{"formula": "rutile GeO2", "sg": "No. 136", "case": "gold on the germanium site (AuGe), charge 0, spin 1/2, about C2h symmetry, nucleus: Ge with 6 O at 1.82 to 1.93 Å, 2.94 Å from the atom with the most spin, mean of 2 alike", "xc": "r2SCAN on HSE06 geometries", "nuclear quadrupole coupling constant CQ of ⁷³Ge [MHz]": -24.3, "∫(ρ↑ − ρ↓) dV over the atom's Voronoi cell [electrons]": -0.001}
{"formula": "W at the coherent interface of Rh(111) with Ru(0001)", "case": "one solute atom per 0.75 nm², matched at 1:1 surface cells, rotated by 0°, Ru strained by -0.6% and -0.6%", "xc": "RPBE", "remark": "the same calculation in r2SCAN missed its lab check; an idealized interface, with no sites tried inside the Ru; the conductor would break within itself first", "ΔW_sep per solute atom (Rice-Wang), solute on the Ru fracture surface, negative for embrittlement [eV]": 2.45}
{"formula": "antiferrodistortive O3SrTi", "case": "scandium on the titanium site complexed with sodium on the strontium site (ScTi–NaSr), charge -1, spin 1/2, about C1 symmetry, nucleus: Sr with 12 O at 2.63 to 2.88 Å, 2.87 Å from the atom with the most spin", "xc": "DD-PBE0 on HSE06 geometries", "remark": "this charge is never the stable one; some of the distortion may be the host's own", "⁸⁷Sr QCC (eQV_zz/h) [MHz]": 6.54, "∫(ρ↑ − ρ↓) dV over the atom's Voronoi cell [electrons]": -0.002}
{"formula": "amorphous InGaZnO4 quenched at 270 K/ps", "case": "Zn atom (bonded to 5 O; 3.38 Å from the defect) at an O vacancy holding one H (charge -1; as H on metal; the missing O was bonded to 1 In, 1 Ga and 2 Zn; nearest metals Ga at 1.7 Å, Zn at 1.9 Å, In at 2.1 Å, Zn at 2.2 Å and Zn at 3.4 Å)", "xc": "LAK on r2SCAN geometries", "remark": "such values missed their lab check; a learned potential made the glass; metals trap two of the electrons, and in HSE06 such forms are almost never as stable as charge +1; the sign means little, as η is near 1", "⁶⁷Zn quadrupolar coupling constant C_Q [MHz]": -16.7}
{"formula": "AlCl3(ads) on (Al,Rh)-terminated RhAl(110) with PF3(ads) already present at 3.0 nm⁻²", "case": "1.01 nm² cell", "xc": "rev-vdW-DF2", "remark": "this method missed its lab check on clean surfaces; it may split as it lands", "shift in adsorption energy vs. the clean surface (positive if weaker) [eV]": 0.06}
{"formula": "surface-fluorinated rutile-type SnO2(110) with an areal F density of 9.3 nm⁻²", "case": "reaction Sn(NH3)2* + 4 F* → Sn vacancy + SnF4(NH3)2(g) at a top Sn atom (originally bonded to 5 O and 1 F), 1.29 nm² cell", "xc": "r2SCAN+rVV10", "remark": "not checked against measurements; a state may be metastable; sensitive to the slab's thickness", "E_des of the etch product [eV]": 3.99}
{"formula": "monoclinic HfO2", "sg": "P21/c", "case": "Sr on Hf's site next to interstitial H, charge -1", "xc": "DFT (r2SCAN)", "remark": "such values missed their lab check", "O 1s EB(defective) − EB(pristine) in the initial-state picture for an atom 3.1 Å from the defect centre [eV]": -0.22, "O 1s EB(defective) − EB(pristine) in the initial-state picture for an atom 3.3 Å from the defect centre [eV]": -0.05, "O 1s EB(defective) − EB(pristine) in the initial-state picture for an atom 3.4 Å from the defect centre [eV]": -0.62, "initial-state O 1s ΔBE referenced to the defect-free host (1 atom, distance to defect center 3.6 Å, algebraic minimum over 2 nonequivalent sites at that distance) [eV]": -0.51, "O 1s BE(defective) − BE(pristine), initial state only, single atom, higher-valued of 2 kinds of site at 3.6 Å from the defect centre [eV]": -0.23, "O 1s EB(defective) − EB(pristine) in the initial-state picture for an atom 4.9 Å from the defect centre [eV]": -0.51}
{"formula": "dissociation of adsorbed N(CH3)2 into adsorbed CH3NCH2 and H on the O-covered, Al-terminated Al3Ta(110) surface (8.6 O nm⁻²)", "case": "1.4 nm² cell", "xc": "harmonic transition-state theory on RPBE//rev-vdW-DF2", "remark": "the surface itself rearranges; the layer rearranges into a lower form than its reference; the layer has a lower arrangement that the search missed; counts from the reactant's rearranged layer; the search may have missed a lower arrangement of the layer", "log10 of the rate constant of the forward reaction in s⁻¹ at 200 °C": -2.4, "log10 of the rate constant of the forward reaction in s⁻¹ at 300 °C": 0.5, "log10 of the rate constant of the forward reaction in s⁻¹ at 400 °C": 2.5}
{"formula": "Si(100)-(2×1), with one OH and one H on each dimer, and every OH on the same side of the row", "case": "surface Si atom (bonded to H and 2 Si, and to C of the adsorbate; 1.4 Å below the adsorbate-free surface's top heavy atom) beside reacted COS (inserted into a surface Si-Si bond), coverage 0.85 per nm²", "xc": "r2SCAN+rVV10", "remark": "the surface is metastable, as it has a lower form; other products may be lower", "silicon–hydrogen bond length [Å]": 1.49, "min. Si-Si bond distance [Å]": 2.36, "length of the longest silicon–silicon bond [Å]": 2.37, "interatomic distance of the Si-C bond (substrate to adsorbate) [Å]": 1.90}
{"formula": "Ta", "sg": "Im-3m", "case": "randomly placed Ru atoms on Ta sites, 12.0 per 100 lattice sites, atoms at rest, averaged over directions", "xc": "r2SCAN + Kubo-Greenwood on PBEsol geometries", "residual (zero-temperature) resistivity [μΩ cm]": 20.1, "concentration-normalised residual resistivity of the defects [μΩ cm per % of sites]": 1.7}
{"formula": "AlMo3", "sg": "No. 223", "case": "lanthanum diffusion by exchange with a vacancy, on Mo's site, paired with a vacancy of Mo", "xc": "RPBE on r2SCAN geometries", "remark": "not checked against measurements; activation energies built on it missed their lab check", "migration barrier Em (∥ [010]) [eV]": 4.93, "upper-bound activation energy for migration in three dimensions [eV]": 5.21, "maximum saddle-point energy of the dopant-moving jumps, with the lowest dopant–vacancy pair as zero [eV]": 4.93}
{"formula": "the aqueous cleavage of the Ge-Si bond of Ge(SiH3)(OH)F-SiH3 (a cluster model of SiGe) by water", "case": "3 further explicit waters, in pure water, an alternative to the lowest path found, direct path with no adduct", "xc": "LC-ωPBE-D3(BJ)/SMD//B3LYP-D4", "remark": "this method missed its lab check; ωB97M-V's barriers for Ge and SiGe are far above those from measured etch rates", "activation free energy at 25 °C (largest rise from the reactants or any earlier minimum) [kJ/mol]": 166.6}